DFT results

According to PBEsol, KRbRuO2Cl4 (space group I-4m2, No. 119) has a highest Γ-point phonon frequency of the simulation cell of 895.7 cm⁻¹.

At the HSE06 level, KLi2As (space group Pmmn, No. 59) shows a highest Γ-point phonon frequency of the simulation cell of 449.3 cm⁻¹.